Task: estimate the r²SCAN on PBEsol geometries result for substitutional Nb on the Au site at the 1/2⟨110⟩ 60° dislocation in gold (Au) [Fm-3m] (Burgers vector b = 1/2⟨110⟩, ξ = ⟨110⟩, glide on (111), linear defect density of 1 per 8.7 Å) (remark: this method missed its lab check in other metals; only the best place tried, as it's hardly bound or is repelled).
Answer: defect–dislocation interaction energy, with attraction counted as positive -0.07 eV

Task: estimate the transition-state theory on HSE06-D3(BJ)//r²SCAN+rVV10 result for the reaction Mo(PhEt)* + H2 → Mo(H2)* + PhEt (with further changes of bonds, with the co-reactant's H-H bond parted) on amorphous Si3N4 with 4.3 NH2 and 4.3 NH per nm², carrying the product of Mo(PhEt)2 → Mo(PhEt)* + PhEt (1.16 nm² cell, gas at 10 Pa) (remark: not checked against measurements; a lower path may exist; its edge-sharing tetrahedra may be unusually reactive; one patch of a glass that a learned potential made; other bonds change too; the precursor's own reaction is doubtful; the saddle covers only part of the step; the slab has a lower form).
Answer: Ea(from adsorbed state, 250 °C) in the Arrhenius rate law 1.66 eV, log10 of the rate constant from the adsorbed state in s⁻¹ at 250 °C -4.3, log10(k_−1/s⁻¹) for the reverse step at 250 °C 1.3 and log10 of the reactive sticking probability at 250 °C -17.1

Task: estimate the HSE06 on r²SCAN geometries result for an H atom (neighbours In at 1.86 Å (which has 5 O), In at 1.93 Å (5 O); nearest O at 2.47 and 2.51 Å) at an O vacancy holding one H (charge 0; as H on metal; the missing O was bonded to 3 In; nearest metals In at 1.6 Å, In at 2.1 Å, In at 2.4 Å, In at 3.1 Å and In at 3.8 Å) in amorphous In2O3 (remark: not checked against measurements; a learned potential made the glass; this form is never the stable one in HSE06).
Answer: isotropic ¹H HFCC 10.1 MHz, principal hyperfine parameter Aii of ¹H (smallest in magnitude) 9.1 MHz, intermediate-magnitude principal value of the ¹H hyperfine tensor 9.4 MHz and ¹H hyperfine interaction along the principal axis of strongest coupling 12.0 MHz

Q: What does PBEsol ΔSCF on r²SCAN+rVV10 geometries give for a C atom (bonded to 2 H, C and Se; one of 2 alike) of gaseous diethylselenium (SeEt2) (gas phase, single molecule) (remark: its lab check passed, but lacked some of these elements)?
A: The C 1s core-electron binding energy (CEBE) relative to vacuum after calibration to a single measured line is 290.90 eV and the C 1s BE shift from C with 4 bonded H neighbors in CH4 vapor is 0.06 eV.

Task: estimate the optB88-vdW//rev-vdW-DF2 result for Ta(CH3)2(ads) → Ta(CH2)(CH3)(ads) + H(ads) on Al-terminated Al3Ta(110) (remark: the same calculation in rev-vdW-DF2 missed its lab check; the barrier may be too low, as DFT didn't follow the whole path).
Answer: reaction barrier measured from the adsorbed reactant 0.65 eV

Q: What does r2SCAN give for Os substituting for Ru at the (111) coherent twin boundary in ruthenium (Ru) [Fm-3m]?
A: The Bader charge on Os at the site closest to the fault plane is -0.10 e, the distance between osmium and its closest atom, for Os on the site nearest the fault plane is 2.635 Å, the Bader charge of Os far from the fault is -0.12 e, the nearest-neighbor distance of Os far from the fault is 2.675 Å and the defect relaxation volume away from the fault, in the bulk-like region is 0.5 Å^3.

Task: estimate the a mean-field microkinetic model on r²SCAN+rVV10//rev-vdW-DF2 (worse than guessing on published processes) result for thermal ALD of rhodium films on Rh(111) from RhCl3, with HCHO as the second reactant (doses: 10 Pa for 2 s then 100 Pa for 10 s, with 5 s purges) (remark: this model missed its lab check; the slab's lower magnetic state isn't used; no growth of Rh; that may be false, as this functional puts deposition too far uphill).
Answer: net Rh atom uptake per ALD cycle at 100 °C 0.00 atoms/nm²

Q: What does transition-state theory on ωB97M-V//r²SCAN+rVV10 give for the reaction O-H* + SiH2(NEt2)2 → O-SiH2(NEt2)* + HNEt2 (SiH2(NEt2)2 = bis(diethylamino)silane) at a full inhibitor layer of (dimethylamino)trimethylsilane (bound by SiMe3(NMe2) + H* → SiC3H9* + C2H7N; 0.7 per nm²) on methylated a-SiO2 slab modeling SiOCH, bearing 2.8 Si-CH3 groups and 1.4 OH groups per nm² (in-plane cell area 1.45 nm², pressure of the gas 10 Pa) (remark: not checked against measurements; a higher saddle may lie on the way; an unconfirmed saddle; one patch of a glass that a learned potential made; the by-product is still bonded; the slab may have a lower form; with estimated vibrations)?
A: The log10(k_−1/s⁻¹) for the reverse step at 250 °C is 3.6.